DFT results

With r2SCAN meta-GGA, we obtain for Ti4Ta4C7N (C2/m, no. 12) (close pair) a minimum N–N separation of 3.061 angstrom.
With DFT (PBEsol), we obtain for Na6Np2O7N (Cm, no. 8) (middle pair) a minimum N–N separation of 3.304 angstrom.
Calculations on Sc8Se7N (Fmmm, no. 69) (close pair) with r2SCAN meta-GGA yield a minimum N–N separation of 3.624 angstrom.
Calculations on Mg6W3O14N (P1, no. 1) (far pair) with HSE06 hybrid DFT yield a minimum N–N separation of 3.585 angstrom.